Calculated properties

Within DFT (PBEsol), gallium on the lithium site in lithium aluminide (I41/amd) (-0.75% (001) epitaxial strain, dopant fraction 1/16) is found to have an a of 4.436 Å, a unit-cell parameter c of 6.422 Å, a doped-site bond distance d_avg, averaged over the 8 nearest neighbours of 2.730 Å and a change in average atomic volume of 0.707 %.